Formula, Case, Method, Remark, Result
non-crystalline Ga-Zn oxide of metal composition Ga:Zn = 1:5, "Ga atom (with a share of the trapped electrons; neighbours O at 1.91, 1.93 and 2.00 Å; nearest metal Zn at 2.60 Å; 1.48 Å from the defect) at an O vacancy (charge 0; the missing O was bonded to 1 Ga and 2 Zn; nearest metals Ga at 1.5 Å, Zn at 1.5 Å, Zn at 2.2 Å, Zn at 3.2 Å and Zn at 3.6 Å)", r2SCAN, such values missed their lab check; a learned potential made the glass, quadrupole coupling C_Q of ⁷¹Ga -20.9 MHz; field-gradient asymmetry η 0.56
non-crystalline Ga-Zn oxide of metal composition Ga:Zn = 2:1, "Ga atom (bonded to 4 O; 3.19 Å from the defect) at an O vacancy holding one H (charge +1; as H on metal; the missing O was bonded to 2 Ga and 1 Zn; nearest metals Ga at 1.9 Å, Zn at 2.0 Å, Ga at 2.5 Å, Ga at 2.5 Å and Zn at 3.5 Å)", LAK on r2SCAN geometries, such values missed their lab check; a learned potential made the glass; includes a lasting rearrangement of the glass, quadrupole coupling C_Q of ⁷¹Ga 18.3 MHz
amorphous In-Ga-Zn oxide (In:Ga:Zn = 3:2:1), "Ga atom (bonded to 4 O at 1.85 to 1.90 Å), defect-free, quenched sample 4", r2SCAN with semicore states, such values missed their lab check; a learned potential made the glass, quadrupole coupling C_Q of ⁷¹Ga 16.5 MHz
amorphous In-Ga-Zn oxide (In:Ga:Zn = 1:4:1), "Ga atom (bonded to 4 O; 3.32 Å from the defect) at an O vacancy (charge 0; the missing O was bonded to 1 In, 1 Ga and 1 Zn; nearest metals Ga at 1.5 Å, In at 1.6 Å, Zn at 2.2 Å, Ga at 3.3 Å and Ga at 3.6 Å)", LAK on r2SCAN geometries, such values missed their lab check; a learned potential made the glass, quadrupole coupling C_Q of ⁷¹Ga 19.3 MHz
amorphous Ga-Zn oxide (Ga:Zn = 1:2), "Ga atom (with a share of the trapped electrons; neighbours O at 1.89, 1.96 and 1.97 Å; nearest metal Zn at 2.41 Å; 5.71 Å from the defect) at interstitial H (charge -1; as a hydroxyl; nearest metals Zn at 2.2 Å, Zn at 2.4 Å, Zn at 2.4 Å, Zn at 2.5 Å and Zn at 2.6 Å)", r2SCAN, "such values missed their lab check; a learned potential made the glass; metals trap two of the electrons, and in HSE06 such forms are almost never as stable as charge +1; includes a lasting rearrangement of the glass", quadrupole coupling C_Q of ⁷¹Ga -29.0 MHz; field-gradient asymmetry η 0.51
"In-Ga-Zn oxide (amorphous, 3:1:1 metal atomic ratio)", "Ga atom (bonded to 4 O at 1.82 to 1.87 Å), pristine structure from quench run 6", LAK on r2SCAN geometries, such values missed their lab check; a learned potential made the glass, quadrupole coupling C_Q of ⁷¹Ga 16.0 MHz
amorphous In-Ga oxide (In:Ga = 1:5), "Ga atom (bonded to 4 O; 2.62 Å from the defect) at interstitial H (charge +1; as a hydroxyl; nearest metals Ga at 2.5 Å, Ga at 2.6 Å, In at 2.7 Å, Ga at 3.2 Å and Ga at 3.4 Å)", HSE06 on r2SCAN geometries, such values missed their lab check; a learned potential made the glass; includes a lasting rearrangement of the glass, quadrupole coupling C_Q of ⁷¹Ga 17.7 MHz
Ga2O3 (amorphous), "Ga atom (neighbours O at 1.85, 1.87, 2.00 and 2.30 Å; H at 1.58 Å; nearest metal Ga at 3.00 Å; 1.58 Å from the defect) at an O vacancy holding two H (charge 0; as two H on metals; the missing O was bonded to 3 Ga; nearest metals Ga at 1.8 Å, Ga at 1.9 Å, Ga at 2.0 Å, Ga at 2.8 Å and Ga at 3.2 Å)", LAK on r2SCAN geometries, such values missed their lab check; a learned potential made the glass, quadrupole coupling C_Q of ⁷¹Ga 38.8 MHz; field-gradient asymmetry η 0.50